[r2SCAN+rVV10] clean (0001) surface of ruthenium, surface Ru atom (bonded to 9 Ru, and to C of the adsorbate; 0.2 Å above the adsorbate-free surface's top heavy atom) beside intact adsorbed 1,3-dimethylimidazol-2-ylidene, coverage 0.99 per nm²: shortest bond length Ru-Ru = 2.69 Å, longest bond length Ru-Ru = 2.76 Å, bond length Ru-C (to the adsorbate) = 2.12 Å
[LAK on r2SCAN geometries] a-Ga2O3, Ga atom (bonded to 4 O and 1 H; to 5 O without the defect; 2.17 Å from the defect) at interstitial H (charge -1; as H on metal; nearest metals Ga at 1.6 Å, Ga at 2.2 Å, Ga at 2.5 Å, Ga at 2.6 Å and Ga at 3.2 Å) (remark: such values missed their lab check; a learned potential made the glass; usually not the lowest form at this charge; includes a lasting rearrangement of the glass): quadrupole coupling C_Q of ⁷¹Ga = 19.6 MHz